DFT results

Compound	System	Functional	Remark	Apparent barrier (transition state vs. separated reactants) [eV]	Energy barrier with respect to the adsorbed state [eV]	ΔE‡ shift of the TS level by the inhibitor (inhibited − uninhibited, best site on each) [eV]
amorphous SiO2 with 4.1 OH per nm²	reaction O-H* + MoOCl4 → O-MoOCl3* + HCl at a full inhibitor layer of acetic acid (bound by AcOH + OH* → C2H3O2* + H2O; 3.4 per nm²), 1.45 nm² cell	optB88-vdW//r2SCAN+rVV10	not checked against measurements; an unconfirmed saddle; one patch of a glass that a learned potential made; the slab has a lower form	1.35	2.46	1.77